Calculated properties

Mg1 Ni1 Sc1 [P31m], point defect Co_Ni (9-fold site), substitution level 1/9; DFT-HSE06; substitution energy: 1.10 eV